Computed values

According to PET-OMat-S+D3(BJ) (machine-learned potential), a two-dimensional (2D) nanosheet of AlGaTe2 has a mixing enthalpy ΔH_mix with respect to AlTe and GaTe in the same 2D structure of -20.07 meV/atom.